Calculated properties

Compound & Case & Theory & Remark & Result \\
\hline
OH-terminated m-ZrO₂(1̄11) (4.5 bridging OH nm⁻²) & Br atom (in Br3Zr; bonded to Zr, and to Zr of the surface) of the adsorbed product of the step O-H* + ZrBr4 → O-ZrBr3* + HBr, θ = 0.75 nm⁻² & HSE06 ΔSCF on r²SCAN+rVV10 geometries & not checked against measurements; the product may have lower forms & core-level Br 3d5/2 binding-energy shift (relative to Br bonded to Zr in gaseous ZrBr4) -2.95 eV \\
adsorbate-free W(110) & Br atom (bonded to 3 W of the surface; one of 2 alike) of reacted TiBr4 (split into Br2Ti (on W) and 2 × Br (on W)), θ = 0.88 nm⁻² & PBEsol ΔSCF on r²SCAN+rVV10 geometries & not checked against measurements; other products may be lower & core-level Br 3d5/2 binding-energy shift (relative to Br bonded to Ti in gaseous TiBr4, after adding the adsorbate-free surface's work function) -1.16 eV \\